Calculated properties

Task: estimate the result of a mean-field microkinetic model on optB88-vdW//rev-vdW-DF2 (worse than guessing on published processes) for sequential thermal exposure of Ni/Si-terminated NiSi(010) (axes b < a < c) to Ni(CH2CHCH2)2 and then Si3H8 for NiSi ALD (doses: 10 Pa for 2 s then 100 Pa for 10 s, with 5 s purges) (remark: this model missed its lab check; growth from the precursor alone may be false; the precursor already loosens a ligand as it lands; the model has no sink for the precursor's carbon, so any that stays limits growth; saturation is unsure, as dense layers rebuild the surface; unlimited, CVD-like growth from an endless supply of gas, off the film's composition, with solid C favoured).
Answer: net growth per cycle of nickel at a deposition temperature of 200 °C 3.8 atoms/nm², net growth per cycle of silicon at a deposition temperature of 200 °C 7.6 atoms/nm², net growth per cycle of nickel at a deposition temperature of 300 °C 24 atoms/nm², net growth per cycle of silicon at a deposition temperature of 300 °C 47 atoms/nm², net growth per cycle of nickel at a deposition temperature of 400 °C 5200 atoms/nm² and net growth per cycle of silicon at a deposition temperature of 400 °C 10000 atoms/nm²